Crystal & Symmetry & Case & Theory & Calculated E$_{gap}$ [eV] \\
\hline
CuAgAl$_2$Te$_4$ & P1 & under biaxial strain of +3% in the (001) plane, other dimensions fixed & HSE06 & 0.73 \\